{"compound": "Li5NBr2", "space_group": "No. 71", "system": "(010) surface, 6.0 Å thick film", "method": "HISS", "IP [eV]": 5.14}
{"compound": "lithium chloride", "space_group": "No. 194", "system": "(11-20) surface, 10.6 Å thick film", "method": "PBEsol", "IP [eV]": 7.83}
{"compound": "ZnMg2O3", "space_group": "No. 40", "system": "(010) surface, 4.0 Å thick film", "method": "PBEsol", "IP [eV]": 5.65}
{"compound": "Ca2CdSbBi", "space_group": "No. 36", "system": "(100) surface, 9.3 Å thick film", "method": "LDA", "IP [eV]": 4.17}
{"compound": "PtSn2Nb2S10", "space_group": "Cm", "system": "sheet, 2 layers", "method": "LDA", "IP [eV]": 6.03}
{"compound": "In3Al2As4Sb", "space_group": "Imm2", "system": "(100) surface, 8.5 Å film", "method": "WC", "IP [eV]": 4.85}
{"compound": "SrZnCl4", "space_group": "I41/a", "system": "(001) surface, 10.7 Å film", "method": "PBEsol", "IP [eV]": 7.57}
{"compound": "InSb3S2Te4", "space_group": "P1", "system": "sheet, 2 layers", "method": "HSE06+D3(BJ)", "IP [eV]": 5.61}